Computed values

CH2CHC(O)CHCHCCH adsorbed on Mo(110) was studied in detailed balance with unit sticking on optB88-vdW//rev-vdW-DF2 (remark: the same calculation in rev-vdW-DF2 missed its lab check on binding energies), where its log10 of the desorption rate constant in s⁻¹ (200 °C) equals -52.8, its log10 of the desorption rate constant in s⁻¹ (300 °C) equals -39.8 and its log10 of the desorption rate constant in s⁻¹ (400 °C) equals -30.7. Within rev-vdW-DF2, bilayer GaS (parallel, AbbA BccB stacking) (sites lettered from the bottom, anions in capitals) (remark: not checked against measurements) is found to have a valence band maximum relative to the vacuum above of -6.147 eV and a conduction band minimum relative to the vacuum above of -4.105 eV. Within B2GP-PLYP-D3(BJ)//ωB97X-D3(BJ), Cl⁺ fragment ion production via e⁻ + WCl₄(NH₂) → WCl₃(NH₂) + Cl⁺ + 2e⁻ in the gas phase (remark: not checked against measurements) is found to have a thermochemical threshold energy at 0 K of 16.36 eV. Within r²SCAN+rVV10, wurtzite-structure GaN with 33.3% of its cation sites occupied by Yb (stress-free, one quasi-random Ga32Yb16N48 cell) (remark: this method missed its lab check) is found to have an optical permittivity perpendicular to c of 5.82 and an optical permittivity along c of 5.93. Within HSE06 on r²SCAN geometries, the intrinsic stacking fault on (111) in a random diamond-cubic Ge0.75Sn0.25 alloy (without segregation) (remark: the same calculation in r2SCAN missed its lab check; the cell has little or no gap) is found to have a fault energy of 57.9 mJ/m². Within PBEsol on HSE06 geometries, the Cuᵢ–Al(Si) complex in alpha-quartz silica [P3₂21] (charge -1, spin 1/2, about C2 symmetry, nucleus: Cu with 2 O at 2.07 Å and 1 Si at 2.30 Å, part of the defect and with the most spin) (remark: transition-metal guests' couplings missed their lab check; this charge is never the stable one; the orbital term is left out, and may be large) is found to have an axial ⁶³Cu hyperfine coupling b (A∥ = a + 2b) of 35.6 MHz. the aqueous cleavage of the Si-H bond of Si(AsH2)(SiH3)(OH)-H (a cluster model of silicon with arsenic) by OH⁻ (3 further explicit waters, etchant at 1 mol/L, associative path) was studied in LC-ωPBE-D3(BJ)/SMD//B3LYP-D4 (remark: this method missed its lab check; the change with temperature is unreliable), where its log10 of the Eyring rate per bond in s⁻¹ (80 °C, 1 mol/L of etchant) equals 3.5. Within scalar-relativistic r²SCAN, an isolated pair of neutral Cl and Fe atoms (lowest electronic state found, the interaction energy over the bare nuclei's repulsion) (remark: not checked against measurements) is found to have a screening function (1.1 Å apart) of 0.00657, a screening function (1.2 Å apart) of 0.00438, a screening function (1.3 Å apart) of 0.00275, a screening function (1.4 Å apart) of 0.00153, a screening function (1.5 Å apart) of 0.000623 and a screening function (1.6 Å apart) of -3.89e-05.